compound & space group & method & result \\
\hline
Mg$_3$BeS$_4$ & Pmn2$_1$ & Boltzmann equation in the hybrid HSE06 & off-diagonal fraction κ$_{OD}$/κ$_L$ at room temperature from phonon Boltzmann transport at the HSE06 level 1.17 %; lattice thermal conductivity anisotropy ratio κ$_{max}$/κ$_{min}$ at room temperature (BTE, HSE06) 1.14; smallest principal value of the lattice thermal conductivity tensor at room temperature (HSE06) 17.4 W/m·K; mean relative phonon linewidth at room temperature (BTE, HSE06) 0.66 %; HSE06-BTE ⟨κ$_l$⟩ at room temperature 18.53 W/m·K \\
ordered Cs$_{0.5}$Li$_{0.5}$GaSCl$_2$ & P3$_1$ & Boltzmann equation in the hybrid HSE06 & off-diagonal fraction κ$_{OD}$/κ$_L$ at room temperature from phonon Boltzmann transport at the HSE06 level 53.05 %; lattice thermal conductivity anisotropy ratio κ$_{max}$/κ$_{min}$ at room temperature (BTE, HSE06) 1.07; lattice contribution to the thermal conductivity at room temperature, minimized over direction (Boltzmann equation, HSE06 hybrid functional) 0.32 W/m·K; mean relative phonon linewidth at room temperature (BTE, HSE06) 5.92 %; κ$_l$,avg (HSE06, T = 300 K) 0.33 W/m·K \\